Computed values

formula	space group	case	theory	remark	net spin magnetic moment per cell [μB]	maximum site-projected spin moment [μB]
Mg1 O6 V2	C2/m, no. 12	Sn on the vanadium site, 1 in 12	LDA+U	-	1	0.518
Ba2 Mn1 O6 U1	Fm-3m, no. 225	W on the U site, 1 in 4	r2SCAN	-	20	4.285
MgO2	Pa-3	Sc substituting for Mg, 1 in 16	mBJ	-	1	0.298
wurtz-kesterite Li2CoSnS4	-	Bi on the Co site, 1 in 4	vdW-DF2	-	8	2.205
CaF2	Fm-3m	Bi substituting for Ca, 1 in 16	HSE06	-	1	0.475
Ca1 Ge2 O5	Pbam, no. 55	Fe on the Ge site (6-fold site), 1 in 8	r2SCAN+rVV10	-	4	3.350
Al3 As4 Ga2 Sb1	Imm2, no. 44	neutral Al vacancy defect (site 3 of 3), 30-atom cell	DD-RSH-CAM	doubtful	0.250	0.045
ordered Mg0.5Zn0.5S	P-4m2, no. 115	Ga on the Zn site, 1 in 8	r2SCAN	-	1	0.273
Ba1 Cu1 O7 P2	P-1, no. 2	K on the Ba site, 1 in 4	PBEsol	-	3	0.517
Bi2 Cl1 Eu1 O4	P4/mmm, no. 123	Br on the Cl site, 1 in 4	HSE12	-	24	5.984
BaCa2P2	P-3m1	neutral Ba vacancy, 45-atom cell	mBEEF	-	2	0.107
As1 Ga4 In3 Sb6	Cm, no. 8	neutral In-on-Sb antisite (site 1 of 6), 42-atom cell	vdW-DF-cx	doubtful	0.243	0.062